DFT results

When monoclinic Na2BeSiO4 (space group Pc) is calculated with MACE-MPA-0 (machine-learned potential) (remark: without LO-TO splitting), the maximum zone-center phonon frequency (no LO-TO splitting) is 976 cm⁻¹.